Simulation summary

compound	symmetry	case	method	remark	net magnetic moment μ [μ_B/atom]	lab value
Sm2Rh6BC	Fm-3m	-	r²SCAN	doubtful: the cell isn't fully relaxed	1.0	-
CrHfAs2	P-3m1	+2% biaxial strain in the (0001) plane, other dimensions held	LDA	-	0.0	-
Rh10NiPt	I4/mmm	-	r2SCAN+rVV10	-	0.2	-
Zn3CoN	P4/mmm	-	HSE06	-	0.2	-
B20 MnSi	P2_13	(001) biaxial strain, ε = +2.25%	AM05+SOC	-	0.5	unstrained MnSi (P213): saturation moment per atom 0.2 μB (magnetization measurement)
CdHg2Mn2O5	R3m	at the lattice parameters of CdHg2Zn2O5	PBEsol	-	0.9	-
ZrV2S4Se2	P-3m1	-2.25% biaxial strain in the (0001) plane, other dimensions held	HSE06	-	0.2	-
Mn3FeAl4	P4/mmm	-	LDA	-	0.7	-
MoSbF6	R-3	-	rev-vdW-DF2+U	-	0.4	-
CaRuO4	I4_1/a	+1% biaxial strain parallel to (001), zero out-of-plane strain	PBEsol+SOC	-	0.0	-
Fe4CoNi	P2/m	-	LDA	-	2.1	-
Rh5Co	P4/mmm	at 6 GPa	BLYP+SOC	-	0.0	-
MnGa4	Im-3m	+2% biaxial strain in the (111) plane, other dimensions held	r²SCAN	-	0.0	-
La2MnO2	I4/mmm	-	HSE06	not the ground state	0.9	-
Gd4O4SeS	C2/m	-	PBEsol+SOC	-	2.8	-
La2CoNiO6	R-3	+2.4% shear deformation between [11-20] and [1-100]	HISS	-	0.3	-
CdI2-type VI2	-	+3% axial strain in the [1-100] direction	r2SCAN+D3(BJ)	-	1.0	-
YMoO3	Pnma	+2.4% strain along the [001] axis, no transverse cell relaxation	PBEsol	not the ground state	0.2	-
CrCu2ScN	P4/mmm	-	GAM	doubtful: a reported test of magnetic order or of stability may not show what is said of it	0.6	-
1T-VS2	P-3m1	+3.38% shear strain between [11-20] and [0001]	rVV10	-	0.2	-
SrCoZn6	P4/mmm	-	r²SCAN	-	0.2	-
ZrCo3B	Pm-3m	at the lattice parameters of ZrRh3B	GAM	-	0.6	-
ScMoFe4	F-43m	-	r2SCAN+rVV10	doubtful	1.4	-
TiAu2	I4/mmm	+2.4% uniaxial strain along [100]	r²SCAN	-	0.2	-